Computed values

Mo1 Nb3 Ru2 (P4/mmm), -1.5% [001] uniaxial strain / r²SCAN (remark: doubtful: the k-mesh, or the interpolation on it, may be too coarse) / DOS near EF (about ±0.2 eV): 0.718 states/eV per atom
Si2 Zr1 (Cmcm) / r2SCAN+rVV10 / DOS near EF (about ±0.2 eV): 0.229 states/eV per atom